HSE06 on r2SCAN geometries run on amorphous-phase InGaZnO4, O atom (bonded to 1 In, 1 Ga and 2 Zn; 3.28 Å from the defect) at an O vacancy (charge +2; the missing O was bonded to 1 Ga and 2 Zn; nearest metals Zn at 2.6 Å, Zn at 2.8 Å, Zn at 2.9 Å, Ga at 2.9 Å and Ga at 3.5 Å) (remark: such values missed their lab check; a learned potential made the glass) finished: ¹⁷O C_Q = 1.07 MHz